Ta2PtS5 (Cmcm) / hybrid DFT (HSE06) / calculated band gap: 0.4 eV
Ag3 Br8 Cd1 K3 (R-3m) / hybrid DFT (HSE06) / calculated band gap: 3.5 eV
Ba4Au3In (Pmm2) / DFT (r2SCAN) / calculated band gap: 0.0 eV
PdO$_{2}$ (palladium(IV) oxide) (Pnnm) / hybrid DFT (HSE06) / calculated band gap: 1.4 eV
Te3 Zr2 (R-3c) / hybrid DFT (HSE06) / calculated band gap: 0.0 eV
B1 Ga1 Rb2 S4 (Fddd) / hybrid DFT (HSE06) / calculated band gap: 3.9 eV
Ag1 Sb3 Sn2 (Cc) / r2SCAN+rVV10 / calculated band gap: 0.0 eV
H1 O7 P2 Tl1 (P2$_{1}$/c) / DFT (r2SCAN) / calculated band gap: 2.7 eV
C$_{10}$H$_{7}$NO$_{2}$ (P-1) / hybrid DFT (HSE06) / calculated band gap: 2.4 eV
NaHg2F6 (C2/m) / hybrid DFT (HSE06) / calculated band gap: 0.0 eV
Bi1 O12 Tl2 U3 (R-3m) / hybrid DFT (HSE06) / calculated band gap: 0.7 eV
O6 Sr2 Y1 Zr1 (P2$_{1}$/c) / hybrid DFT (HSE06) / calculated band gap: 0.0 eV